First-principles data

We ran DFT (r2SCAN) on ZrPd2Ga [P63/mmc] and found that its electronic density of states near the Fermi level (within about 0.4 eV) is 0.517 states/eV per atom.